{"compound": "rhombohedral KNO₃(11-20)/hexagonal PbI₂(0001) junction", "method": "r²SCAN+rVV10 with HSE06 band edges", "valence band lineup (film measured from the substrate) [eV]": -1.25, "conduction band lineup (film measured from the substrate) [eV]": 1.60}
{"compound": "Fm-3m GeTe(111) on R-3c Al2O3(0001)", "method": "r²SCAN+rVV10", "W_sep [J/m2]": 0.653, "shortest interatomic distance across the interface [Å]": 2.02, "interfacial dipole energy [eV]": 0.369}
{"compound": "tetragonal ZnSnAs₂(110) with a cubic ScPt₃(110) overlayer", "method": "r²SCAN+rVV10", "remark": "this method failed a lab check: work of separation", "W_sep [J/m2]": 3.01}
{"compound": "rhombohedral KDyS₂(0001) with a monoclinic Al₂O₃(100) overlayer", "method": "r²SCAN+rVV10", "W_sep [J/m2]": 0.200, "shortest interatomic distance across the interface [Å]": 2.90, "interfacial dipole energy [eV]": 0.372}
{"compound": "Sc₃Si₅/ZnS(110) contact", "method": "r²SCAN with HSE06 band edges", "remark": "this method failed a lab check: a barrier's change between two contacts on one III–V crystal; this method failed a lab check: a barrier's change between two nitrides or other such compounds on Si or Ge", "Schottky barrier to the conduction band [eV]": 0.883, "Schottky barrier to the valence band [eV]": 2.48}
{"compound": "tetragonal MgH₂(100)/rhombohedral ZnSnF₆(11-20) junction", "method": "r²SCAN+rVV10 with HSE06 band edges", "valence band lineup (film measured from the substrate) [eV]": 3.29, "conduction band lineup (film measured from the substrate) [eV]": 1.85}
{"compound": "InY₃O₆", "space_group": "R-3", "method": "G0W0 from r²SCAN, before the exciton", "computed fundamental gap from G0W0 without electron–hole interaction [eV]": 5.71}
{"compound": "cubic CoSi(110) on top of cubic La₂Zr₂O₇(110)", "method": "r²SCAN+rVV10 with HSE06 band edges", "remark": "this method failed a lab check: a barrier's change between two metals on one substrate", "Schottky barrier to the conduction band [eV]": 1.64, "Schottky barrier to the valence band [eV]": 3.91}
{"compound": "cubic YN(100) with a cubic ZrIr₃(100) overlayer", "method": "r²SCAN+rVV10", "remark": "this method failed a lab check: work of separation", "W_sep [J/m2]": 2.50}
{"compound": "MgB₂O₄", "space_group": "C2/c", "method": "DFT (r2SCAN)", "bulk modulus K [GPa]": 166}
{"compound": "Ge/Si0.90625Sn0.09375 on Si(110)", "method": "HSE06 + SOC", "conduction band lineup (second layer measured from the first layer) [eV]": -0.282, "valence band lineup (first layer measured from the second layer) [eV]": 0.659, "computed Eg(first layer) [eV]": 0.173, "computed Eg(second layer) [eV]": 0.550}
{"compound": "Fd-3m Si(110) on I-42d ZnSnP2(110)", "method": "r²SCAN+rVV10", "W_sep [J/m2]": 2.51, "shortest interatomic distance across the interface [Å]": 2.28, "interfacial dipole energy [eV]": 0.176}
{"compound": "cubic MgO(100)/monoclinic HfSe₃(001) junction", "method": "r²SCAN+rVV10 with HSE06 band edges", "valence band lineup (film measured from the substrate) [eV]": -0.781, "conduction band lineup (film measured from the substrate) [eV]": 5.09}
{"compound": "Fm-3m Pt(110) on R3m BaTiO3(11-20)", "method": "r²SCAN+rVV10 with HSE06 band edges", "remark": "this method failed a lab check: a barrier's change between two metals on one substrate", "Schottky barrier to the conduction band [eV]": 1.03, "Schottky barrier to the valence band [eV]": 2.63}
{"compound": "cubic SrS(100)/SiC(110) [F-43m] junction", "method": "r²SCAN+rVV10 with HSE06 band edges", "valence band lineup (film measured from the substrate) [eV]": -0.578, "conduction band lineup (film measured from the substrate) [eV]": 0.615}
{"compound": "cubic BaSnO₃(100) with an orthorhombic BaTiO₃(100) overlayer", "method": "r²SCAN+rVV10", "W_sep [J/m2]": 2.83, "shortest interatomic distance across the interface [Å]": 2.07, "interfacial dipole energy [eV]": -2.55}
{"compound": "orthorhombic Sr₃P₄(010)/orthorhombic BaAu₂P₄(111) junction", "method": "r²SCAN+rVV10 with HSE06 band edges", "valence band lineup (film measured from the substrate) [eV]": -0.367, "conduction band lineup (film measured from the substrate) [eV]": 0.367}
{"compound": "tetragonal Ca₃BN₃(110) with an orthorhombic NiGe(101) overlayer", "method": "r²SCAN+rVV10", "remark": "this method failed a lab check: work of separation", "W_sep [J/m2]": 1.40}
{"compound": "Li/Si(111) contact", "method": "r²SCAN with HSE06 band edges", "remark": "this method failed a lab check: a barrier's change between two contacts on one III–V crystal; this method failed a lab check: a barrier's change between two nitrides or other such compounds on Si or Ge", "Schottky barrier to the conduction band [eV]": 0.249, "Schottky barrier to the valence band [eV]": 0.870}
{"compound": "tetragonal Ag₂ZnSnS₄(001)/tetragonal BaTiO₃(100) junction", "method": "r²SCAN+rVV10 with HSE06 band edges", "valence band lineup (film measured from the substrate) [eV]": 1.56, "conduction band lineup (film measured from the substrate) [eV]": -0.402}
{"compound": "cubic K₂PtCl₆(110)/cubic GaAs(110) junction", "method": "r²SCAN+rVV10 with HSE06 band edges", "valence band lineup (film measured from the substrate) [eV]": -1.89, "conduction band lineup (film measured from the substrate) [eV]": -0.269}
{"compound": "monoclinic Bi₂In₄S₉(100)/cubic LaAlO₃(110) junction", "method": "r²SCAN+rVV10 with HSE06 band edges", "valence band lineup (film measured from the substrate) [eV]": 1.23, "conduction band lineup (film measured from the substrate) [eV]": -1.33}
{"compound": "hexagonal Ti₂AlC(0001) with a cubic TaC(100) overlayer", "method": "r²SCAN+rVV10", "W_sep [J/m2]": 3.96, "shortest interatomic distance across the interface [Å]": 2.22, "contact potential difference (CPD) [eV]": -1.18}
{"compound": "cubic TiN(100) with a cubic YSe(100) overlayer", "method": "r²SCAN+rVV10", "W_sep [J/m2]": 0.811, "shortest interatomic distance across the interface [Å]": 2.54, "contact potential difference (CPD) [eV]": -0.0244}